Simulation summary

uncovered (0001) face of ruthenium, C atom (bonded to 2 F and C, and to Ru of the surface; C-F 1.35 to 1.36 Å, C-C 1.44 Å, C-surface Ru 2.07 Å) of intact adsorbed hexafluorobutadiene, coverage 0.99 per nm² / RPBE ΔSCF on r²SCAN+rVV10 geometries (remark: its lab check passed, but had no case like this) / core-level C 1s binding energy (from the Fermi level, calibrated to one measured line): 287.71 eV